Formula & Symmetry & System & Method & D(E) averaged from about 0.2 eV below to about 0.2 eV above E$_{F}$ [states/eV per atom] \\
\hline
(100) AsCuGeZr surface & P4/nmm, #129 & film 5.5 angstroms in thickness & r2SCAN+SOC & 0.683 \\